Task: estimate the r²SCAN on r²SCAN+rVV10 geometries result for an N atom (in C2H6N; bonded to 2 C, and to In of the surface) of the adsorbed product of the step Hf(NMe2)4 → Hf(NMe2)3* + NMe2* on bare InAs(110) (coverage 0.64 per nm²) (remark: the product may have lower forms).
Answer: net Bader charge of the nitrogen atom in the ground state -1.23 e, final-state Bader charge of N, including the core-hole charge -1.18 e and screening electrons gained by the adsorbate with the core hole (Bader count, which overstates charge transfer) 0.34

Q: What does r²SCAN on r²SCAN+rVV10 geometries give for a surface N atom (bonded to 2 H and 3 Ti; donating an H bond to Cl, donating an H bond to N; 0.2 Å above the adsorbate-free surface's top heavy atom) beside intact adsorbed AlMe2Cl on (111)-oriented TiN with one NH on every N site of the next growth layer (adsorption density 1.08 nm⁻²) (remark: an idealized termination; a bond of the surface opens)?
A: The net Bader charge of the nitrogen atom in the ground state is -1.50 e and the final-state Bader charge of N, including the core-hole charge is -1.39 e.